DFT results

HgPb2O2Cl2 in No. 12, +2.4% biaxial strain parallel to (010) by DSH => absorption edge at α = 10 μm⁻¹ 4.551 eV, spectral reflectance at 589 nm 13.54 %, refractive index n (λ = 589 nm) 2.165, extinction coefficient k at 589 nm 0.000, refractive index n (λ = 193 nm) 2.566, extinction coefficient k at 193 nm 1.369
Ba3Ga4Ge2 in C2/m by SevenNet-l3i5 (machine-learned potential) => Voigt–Reuss–Hill shear modulus 16.43 GPa, E_Hill 42.84 GPa, Poisson's ratio (Voigt–Reuss–Hill average) 0.304, polycrystalline longitudinal sound velocity 3.310 km s⁻¹, isotropic aggregate VS 1.758 km s⁻¹, Debye temperature derived from elastic moduli 190.3 K
Al4Si3GeO14 in No. 166, same cell size and shape as Sc4Si3GeO14 by evGW@r2SCAN => calculated band gap 5.03 eV
strontium carbide-I by PBEsol => mean high-frequency relative permittivity 3.720, polarization-averaged long-wavelength refractive index 1.929